According to r2SCAN meta-GGA, KNaZn2P2 (P4mm) (remark: doubtful) has a mean electronic relative permittivity of 7.497 and a long-wavelength refractive index (mean over directions) of 2.738.
According to DFT-LDA, BaCrF6 (R-3m) (at 12 GPa) has a net moment of 0.25 μB per atom.